Calculated properties

Task: estimate the DFT (r2SCAN) result for the (001) facet of monoclinic strontium indium iodide (SrIn2I4) (C2/m, No. 12) (thickness t = 16.4 Å).
Answer: surface formation energy 0.05 J m⁻²

Q: What does HISS give for the (010) surface of CoCuInBi (Pmc21) (11.0 Å film) (remark: doubtful: it includes the strain energy of another functional's geometry)?
A: The surface formation energy is 0.39 J m⁻².

Task: estimate the DFT-PBEsol result for the (11-20) surface of W2RuIr4Cu (P3m1) (4.1 Å film).
Answer: surface formation energy 3.26 J m⁻²

Task: estimate the MACE-MPA-0 (machine-learned potential) result for the (010) facet of orthorhombic scandium arsenide (Sc3As2) (Pnma, No. 62) (thickness t = 7.7 Å).
Answer: surface formation energy 1.35 J m⁻²

Task: estimate the r2SCAN+SOC result for the (110) surface of ScZrRuGa (P4mm) (4.6 Å film).
Answer: surface formation energy 1.68 J m⁻²

Q: What does vdW-DF2 give for orthorhombic CaZrO3(001) (thickness t = 5.6 Å) (remark: doubtful: it includes the strain energy of another functional's geometry)?
A: The surface formation energy is 1.15 J m⁻².

Q: What does hybrid DFT (HSE06) give for the (10-10) facet of hexagonal Ba2Ag3In6 intermetallic (P-62m, No. 189) (thickness t = 22.3 Å) (remark: doubtful: it includes the strain energy of another functional's geometry)?
A: The surface formation energy is 0.60 J m⁻².

Q: What does DFT (r2SCAN) give for β-MoB(100) (thickness t = 7.8 Å)?
A: The surface formation energy is 3.89 J m⁻².